Computed values

At the PBEsol level, YRh₄P₃ (No. 123) shows a resistivity ρ at 300 K of 25 uOhm cm.
According to PBEsol, Co2Al5 (C2/m) has a resistivity ρ at 300 K of 22 uOhm cm.
According to PBEsol, Zr₂AgZn (No. 25) has a resistivity ρ at 300 K of 39 uOhm cm.
According to PBEsol, Li₂Cu (No. 139) has a resistivity ρ at 300 K of 8 uOhm cm.
At the r2SCAN level, Zr₃NiPdCuAl₃ (No. 174) shows a resistivity ρ at 300 K of 64 uOhm cm.
At the r2SCAN level, ZrRhAl2 (Cmcm) shows a resistivity ρ at 300 K of 38 uOhm cm.
At the PBEsol level, MoP (No. 187) shows a resistivity ρ at 300 K of 10 uOhm cm.
At the PBEsol level, V3PdCu (I4mm) shows a resistivity ρ at 300 K of 38 uOhm cm.
According to r2SCAN, Ba₂CuAu (No. 160) has a resistivity ρ at 300 K of 34 uOhm cm.
At the r2SCAN level, CaYTeSe (No. 160) shows a resistivity ρ at 300 K of 43 uOhm cm.
At the r2SCAN level, MoGeSi (No. 107) (remark: doubtful) shows a resistivity ρ at 300 K of 20 uOhm cm.
According to r2SCAN, HfNb₂N₃ (No. 187) has a resistivity ρ at 300 K of 45 uOhm cm.